DFT results

rev-vdW-DF2 gives Ti(C$_2$H$_4$)Br$_3$ adsorbed on the Al-terminated Al$_3$Ti(110) surface a d(Ti–H) in the adsorbate of 2.14 angstrom and a carbon–carbon bond length in the adsorbate of 1.53 angstrom.